DFT results

| Compound | Symmetry | System | Theory | Work function Φ [eV] | lab value |
|---|---|---|---|---|---|
| ZnZr₂ (001) surface | I4/mmm | - | DFT (r2SCAN) | 4.05 | - |
| CaAg2Si2 | I4/mmm | (101) surface | DFT (r2SCAN) | 2.81 | - |
| Ag₈Se (101) surface | I4/mmm | - | r2SCAN+rVV10 | 4.84 | - |
| Ni₃Pd₄ (001) surface | C2/m | - | DFT (r2SCAN) | 4.70 | - |
| Mn | Im-3m | (321) surface | DFT (r2SCAN) | 4.09 | Mn (I-43m): work function = 4.1 eV (photoelectric) |
| L21 AlMnPd₂ (221) surface | - | - | DFT (r2SCAN) | 4.19 | - |
| CuGa₃Hf₂ (010) surface | Cm | - | DFT (r2SCAN) | 4.44 | - |
| Mn5B6 | Cmmm | (131) surface | DFT (r2SCAN) | 4.82 | - |
| AlFe₃Y₂ (01-15) surface | R-3m | - | DFT (r2SCAN) | 3.32 | - |
| CaPrSi3 | P21/m | (111) surface | DFT (r2SCAN) | 3.62 | - |
| Hf5N2 | R-3m | (10-17) surface | DFT (r2SCAN) | 4.08 | - |
| NaSb₃Zn₄ (10-10) surface | P6₃/mmc | - | DFT (PBEsol) | 3.95 | - |
| CoSnU (10-10) surface | P-62m | - | DFT (r2SCAN) | 3.87 | - |
| D03 Fe₃Ga (331) surface | - | - | DFT (r2SCAN) | 4.32 | - |
| Sr2Pd5Sb3 | Ibam | (011) surface | DFT (r2SCAN) | 4.00 | - |
| Be₂Ta₃ (201) surface | P4/mbm | - | DFT (r2SCAN) | 4.74 | - |